We ran DFT-r2SCAN on orthorhombic TaGaZn2N4 [Pmn21] and found that its maximum phonon frequency is 832 1/cm, its maximum ω_LO(Γ) is 825 1/cm, its mean phonon frequency is 376 1/cm, its Debye temperature from the mean phonon frequency is 720 K, its width of the largest phonon bandgap is 143 1/cm and its zero-point energy (ZPE) is 69.8 meV/atom.
We ran DFT-r2SCAN on monoclinic HgAg4Ge2S7 [Cc] and found that its maximum phonon frequency is 422 1/cm, its maximum ω_LO(Γ) is 422 1/cm, its mean phonon frequency is 175 1/cm, its Debye temperature from the mean phonon frequency is 335 K, its width of the largest phonon bandgap is 26 1/cm and its zero-point energy (ZPE) is 32.5 meV/atom.
When tetragonal AlPTe4 [P-42c] is calculated with r²SCAN+rVV10, the maximum phonon frequency is 382 1/cm, the mean phonon frequency is 158 1/cm, the Debye temperature from the mean phonon frequency is 302 K, the width of the largest phonon bandgap is 108 1/cm, the zero-point energy (ZPE) is 29.3 meV/atom and the specific heat c_v at 298 K is 0.245 J g⁻¹ K⁻¹.
When orthorhombic calcium hafnate is calculated with DFT-r2SCAN, the maximum phonon frequency is 794 1/cm, the mean phonon frequency is 323 1/cm, the Debye temperature from the mean phonon frequency is 619 K, the width of the largest phonon bandgap is 116 1/cm, the zero-point energy (ZPE) is 60.0 meV/atom and the specific heat c_v at 298 K is 0.374 J g⁻¹ K⁻¹.
We ran DFT-r2SCAN on cubic Hg3OCl4 [P213] and found that its maximum phonon frequency is 596 1/cm, its maximum ω_LO(Γ) is 596 1/cm, its mean phonon frequency is 157 1/cm, its Debye temperature from the mean phonon frequency is 301 K, its width of the largest phonon bandgap is 238 1/cm and its zero-point energy (ZPE) is 29.1 meV/atom.
We ran r²SCAN+rVV10 on hexagonal Bi2Sr3Ba3N2 [P63/mmc] and found that its maximum phonon frequency is 409 1/cm, its mean phonon frequency is 131 1/cm, its Debye temperature from the mean phonon frequency is 251 K, its width of the largest phonon bandgap is 43 1/cm, its zero-point energy (ZPE) is 24.3 meV/atom and its specific heat c_v at 298 K is 0.212 J g⁻¹ K⁻¹.
We ran r²SCAN+rVV10 on MgInBr3 [Pnma] and found that its maximum phonon frequency is 297 1/cm and its maximum ω_LO(Γ) is 297 1/cm.
We ran DFT-r2SCAN on tetragonal Zn12Sc [I4/mmm] and found that its maximum phonon frequency is 297 1/cm, its mean phonon frequency is 141 1/cm, its Debye temperature from the mean phonon frequency is 271 K, its width of the largest phonon bandgap is 0 1/cm, its zero-point energy (ZPE) is 26.2 meV/atom and its specific heat c_v at 298 K is 0.374 J g⁻¹ K⁻¹.
When trigonal SnK2S6O21 [P-3] is calculated with DFT-r2SCAN, the maximum phonon frequency is 1437 1/cm and the maximum ω_LO(Γ) is 1437 1/cm.
We ran r²SCAN+rVV10 on tetragonal PdRb2I2Br4 [I4/mmm] and found that its maximum phonon frequency is 263 1/cm, its maximum ω_LO(Γ) is 263 1/cm, its mean phonon frequency is 90 1/cm, its Debye temperature from the mean phonon frequency is 172 K, its width of the largest phonon bandgap is 60 1/cm and its zero-point energy (ZPE) is 16.7 meV/atom.
We ran DFT-r2SCAN on Y3InC [Pm-3m] (remark: may be too low, without LO-TO splitting) and found that its maximum phonon frequency is 511 1/cm.
We ran DFT-r2SCAN on cubic CaBa2SeO6 [Fm-3m] and found that its maximum phonon frequency is 712 1/cm, its mean phonon frequency is 327 1/cm, its Debye temperature from the mean phonon frequency is 627 K, its width of the largest phonon bandgap is 99 1/cm, its zero-point energy (ZPE) is 60.8 meV/atom and its specific heat c_v at 298 K is 0.403 J g⁻¹ K⁻¹.
When α-gallium(II) telluride is calculated with r²SCAN+rVV10, the maximum phonon frequency is 285 1/cm, the mean phonon frequency is 135 1/cm, the Debye temperature from the mean phonon frequency is 258 K, the width of the largest phonon bandgap is 50 1/cm, the zero-point energy (ZPE) is 25.0 meV/atom and the specific heat c_v at 298 K is 0.242 J g⁻¹ K⁻¹. When GaTe (C2/m) is measured, the Debye temperature is 158 K (monoclinic).
When alpha-zinc metaphosphate is calculated with DFT-r2SCAN, the maximum phonon frequency is 1355 1/cm, the maximum ω_LO(Γ) is 1339 1/cm, the mean phonon frequency is 520 1/cm, the Debye temperature from the mean phonon frequency is 998 K, the width of the largest phonon bandgap is 103 1/cm and the zero-point energy (ZPE) is 96.7 meV/atom.
When tetragonal CoPr2BaS5 [I4/mcm] is calculated with DFT-r2SCAN, the maximum phonon frequency is 399 1/cm, the maximum ω_LO(Γ) is 395 1/cm, the mean phonon frequency is 171 1/cm, the Debye temperature from the mean phonon frequency is 328 K, the width of the largest phonon bandgap is 69 1/cm and the zero-point energy (ZPE) is 31.8 meV/atom.
We ran r²SCAN+U on orthorhombic NiTm2BaO5 [Immm] and found that its maximum phonon frequency is 832 1/cm, its maximum ω_LO(Γ) is 832 1/cm, its mean phonon frequency is 283 1/cm, its Debye temperature from the mean phonon frequency is 544 K, its width of the largest phonon bandgap is 158 1/cm and its zero-point energy (ZPE) is 52.7 meV/atom.
We ran DFT-r2SCAN on LiMgAlH6 [P321] and found that its maximum phonon frequency is 1720 1/cm, its mean phonon frequency is 817 1/cm, its Debye temperature from the mean phonon frequency is 1567 K, its width of the largest phonon bandgap is 113 1/cm, its zero-point energy (ZPE) is 151.9 meV/atom and its specific heat c_v at 298 K is 1.50 J g⁻¹ K⁻¹.
We ran r²SCAN+rVV10 on rhombohedral AuBa2N [R-3m] and found that its maximum phonon frequency is 395 1/cm, its maximum ω_LO(Γ) is 395 1/cm, its mean phonon frequency is 117 1/cm, its Debye temperature from the mean phonon frequency is 224 K, its width of the largest phonon bandgap is 19 1/cm and its zero-point energy (ZPE) is 21.8 meV/atom.
When Ti(SeO3)2 [P21/c] is calculated with DFT-r2SCAN, the maximum phonon frequency is 922 1/cm, the mean phonon frequency is 372 1/cm, the Debye temperature from the mean phonon frequency is 714 K, the width of the largest phonon bandgap is 68 1/cm, the zero-point energy (ZPE) is 69.2 meV/atom and the specific heat c_v at 298 K is 0.556 J g⁻¹ K⁻¹.
When rhombohedral titanium disulfate [R3] is calculated with DFT-r2SCAN, the maximum phonon frequency is 1407 1/cm, the maximum ω_LO(Γ) is 1407 1/cm, the mean phonon frequency is 515 1/cm, the Debye temperature from the mean phonon frequency is 989 K, the width of the largest phonon bandgap is 211 1/cm and the zero-point energy (ZPE) is 95.9 meV/atom.
When orthorhombic InZnON [Pca21] is calculated with DFT-r2SCAN, the maximum phonon frequency is 624 1/cm, the maximum ω_LO(Γ) is 616 1/cm, the mean phonon frequency is 321 1/cm, the Debye temperature from the mean phonon frequency is 615 K, the width of the largest phonon bandgap is 89 1/cm and the zero-point energy (ZPE) is 59.6 meV/atom.
When Cs2HfS3 [Cmcm] is calculated with r²SCAN+rVV10, the maximum phonon frequency is 410 1/cm, the maximum ω_LO(Γ) is 410 1/cm, the mean phonon frequency is 150 1/cm, the Debye temperature from the mean phonon frequency is 288 K, the width of the largest phonon bandgap is 28 1/cm and the zero-point energy (ZPE) is 27.9 meV/atom.
We ran DFT-r2SCAN on tetragonal Be3ZnO4 [I-42m] and found that its maximum phonon frequency is 973 1/cm, its maximum ω_LO(Γ) is 973 1/cm, its mean phonon frequency is 532 1/cm, its Debye temperature from the mean phonon frequency is 1020 K, its width of the largest phonon bandgap is 58 1/cm and its zero-point energy (ZPE) is 98.9 meV/atom.
When monoclinic BiGd3O3 [C2/m] is calculated with DFT-r2SCAN (remark: may be too low, without LO-TO splitting), the maximum phonon frequency is 548 1/cm.
We ran r²SCAN+rVV10 on monoclinic NdKGeS4 [P21] and found that its maximum phonon frequency is 444 1/cm, its maximum ω_LO(Γ) is 444 1/cm, its mean phonon frequency is 193 1/cm, its Debye temperature from the mean phonon frequency is 370 K, its width of the largest phonon bandgap is 85 1/cm and its zero-point energy (ZPE) is 35.9 meV/atom.
We ran DFT-r2SCAN on tetragonal silver bismuth tungstate [I-4] and found that its maximum phonon frequency is 913 1/cm, its mean phonon frequency is 334 1/cm, its Debye temperature from the mean phonon frequency is 641 K, its width of the largest phonon bandgap is 307 1/cm, its zero-point energy (ZPE) is 62.2 meV/atom and its specific heat c_v at 298 K is 0.286 J g⁻¹ K⁻¹.
We ran DFT-r2SCAN on orthorhombic Sn2Pd2NbSc [Pmn21] and found that its maximum phonon frequency is 248 1/cm, its maximum ω_LO(Γ) is 247 1/cm, its mean phonon frequency is 161 1/cm, its Debye temperature from the mean phonon frequency is 310 K, its width of the largest phonon bandgap is 0 1/cm and its zero-point energy (ZPE) is 30.0 meV/atom.
When ZnVO3F [P21/m] is calculated with DFT-r2SCAN, the maximum phonon frequency is 1061 1/cm, the maximum ω_LO(Γ) is 1061 1/cm, the mean phonon frequency is 361 1/cm, the Debye temperature from the mean phonon frequency is 692 K, the width of the largest phonon bandgap is 90 1/cm and the zero-point energy (ZPE) is 67.1 meV/atom.
We ran DFT-r2SCAN on marcasite-type chromium diantimonide (remark: may be too low, without LO-TO splitting) and found that its maximum phonon frequency is 262 1/cm.
When rhombohedral IrCrF6 [R-3] is calculated with r²SCAN+U, the maximum phonon frequency is 651 1/cm, the maximum ω_LO(Γ) is 622 1/cm, the mean phonon frequency is 329 1/cm, the Debye temperature from the mean phonon frequency is 632 K, the width of the largest phonon bandgap is 55 1/cm and the zero-point energy (ZPE) is 61.2 meV/atom.
We ran DFT-r2SCAN on tetragonal strontium diazenide [I4/mmm] (remark: may be too low, without LO-TO splitting) and found that its maximum phonon frequency is 1511 1/cm.
When trigonal MnSrSeO6 [P312] is calculated with r²SCAN+U, the maximum phonon frequency is 742 1/cm, the maximum ω_LO(Γ) is 736 1/cm, the mean phonon frequency is 412 1/cm, the Debye temperature from the mean phonon frequency is 790 K, the width of the largest phonon bandgap is 54 1/cm and the zero-point energy (ZPE) is 76.6 meV/atom.